First-principles data

[OFR2] PtSnTa₂Se₈ (P3m1, no. 156): N(E) within ~0.4 eV of EF = 0.326 states/eV per atom
[r²SCAN+rVV10] (001) V₄Al₅ surface (I4/mmm, no. 139), 5.3 Å film: E_surf = 2.13 J m-2
[N12] Ac₂SiBr₂ (P3̄m1, no. 164), sheet, 1 layer: electron affinity = 4.02 eV
[AM05] (110) Hf₂NiAg₃ surface (P4mm, no. 99), 9.7 Å film: work function Φ = 4.09 eV
[r²SCAN+D3(BJ)] Y₃In₃Ga₂N₈ (Pm, no. 6), neutral N vacancy (V(N)) (site 5 of 8), 32-atom cell: computed largest Eg near the Fermi energy = 0.795 eV, computed energy gap between occupied and unoccupied states = 0.000 eV
[GGA-PBEsol] CsPbI3 (Cmcm), (110) surface, 9.0 Å film: E_surf = 0.15 J m-2
[GGA-PBEsol] CoAl₁₁ (P3̄m1, no. 164), neutral Al vacancy (V(Al)) (site 4 of 6), 48-atom cell, Co-rich: defect formation energy = 0.63 eV
[mBEEF] SrPb2O2Cl2 (C2/m): computed largest Eg near the Fermi energy = 2.801 eV, computed energy gap between occupied and unoccupied states = 2.801 eV
[HSEsol] (010) MgCd₃SSe₃ surface (Cm, no. 8), 8.5 Å film (remark: doubtful: it includes the strain energy of another functional's geometry): E_surf = 0.37 J m-2
[r²SCAN] (101̄0) Sr₂LaAg₆ surface (P6/mmm, no. 191), 21.3 Å film: mean nearest-neighbour (NN) spacing = 2.938 angstrom, geometric slab thickness excluding atomic radii = 19.04 angstrom, smallest interatomic separation = 2.719 angstrom
[rVV10] (110) AuAgCu₂ surface (Pmmm, no. 47), 8.8 Å film (remark: doubtful: it includes the strain energy of another functional's geometry): E_surf = 1.11 J m-2
[MEAM (force field)] Pt₅Al (Cmmm, no. 65): mean atomic volume = 14.7 Å³ per atom
[LDA] TiBr2, V substituting for Ti in a sheet, 25% V (remark: doubtful: the cells may be in different spin or electronic states, so their differences needn't come from the stated change): valence band maximum below the vacuum level = 4.27 eV
[HISS] MgMnF₄ (C2/c, no. 15): effective mass of electrons = 0.54 mₑ
[r²SCAN+rVV10] Mg4Rh3Cu (I4/mmm), (100) surface, 6.6 Å film: N(E) within ~0.2 eV of EF = 0.515 states/eV per atom
[LDA] MgPb₂SSe₂ (Imm2, no. 44): mh* (harmonic average over directions) = 0.213 mₑ
[HSE06] NaPrO2 (I41/amd): largest local magnetic moment (spin contribution) = 1.899 μ_B
[vdW-DF3-opt2] Ag4SiO4 (P42/n), (001) surface, 9.3 Å film: electron affinity = 5.96 eV
[r²SCAN+SOC] In5P2AsSb2 (Imm2), (100) surface, 8.7 Å film (remark: doubtful: it includes the strain energy of another functional's geometry): E_surf = 0.52 J m-2
[vdW-DF-cx] BaRhCu₂ (R3m, no. 160), Sr at the Ba position (Sr(Ba)), 1 in 8: N(E) within ~0.4 eV of EF = 0.569 states/eV per atom
[HSE06] RbLaTl2I6 (R3): computed largest Eg near the Fermi energy = 3.956 eV, computed energy gap between occupied and unoccupied states = 3.956 eV
[r²SCAN] WCo₅ (Pm, no. 6): net spin moment = 1.25 μ_B/atom
[HSE06] NbCuAl (I4mm), (100) surface, 4.3 Å film: N(E) within ~0.2 eV of EF = 0.373 states/eV per atom
[GGA-PBEsol] (101̄0) IrGa₂ surface (P6̄2m, no. 189), 6.1 Å film: work function Φ = 4.81 eV